Calculated properties

Au substituted at the W position in non-crystalline W36Si14N50 (mean over sites) was studied in r2SCAN (remark: not checked against measurements; a learned potential made the glass; only 2 sites gave a value; sites were chosen for an easy hop of the host's atom), where its barrier to hop into a neighbouring W vacancy equals 1.00 eV.

Within r2SCAN, Si substituted at the W position in non-crystalline W64B20N16 (mean over sites) (remark: not checked against measurements; a learned potential made the glass; sites were chosen for an easy hop of the host's atom) is found to have a barrier to hop into a neighbouring W vacancy of 0.32 eV.

Within PBEsol on r2SCAN geometries, Bi on W's site in amorphous W50Si20N30 (mean over sites) (remark: not checked against measurements; a learned potential made the glass; other atoms move most in some hops; only 1 site gave a value; sites were chosen for an easy hop of the host's atom) is found to have a barrier to hop into a neighbouring W vacancy of 0.82 eV.

Within PBEsol on r2SCAN geometries, Ga on W's site in amorphous Ru46W28N26 (mean over sites) (remark: not checked against measurements; a learned potential made the glass; some hops end in hardly any well; only 2 sites gave a value; sites were chosen for an easy hop of the host's atom) is found to have a barrier to hop into a neighbouring W vacancy of 0.40 eV.

Within RPBE on r2SCAN geometries, In on W's site in amorphous W39Si23N38 (mean over sites) (remark: not checked against measurements; a learned potential made the glass; only 2 sites gave a value; sites were chosen for an easy hop of the host's atom) is found to have a barrier to hop into a neighbouring W vacancy of 1.03 eV.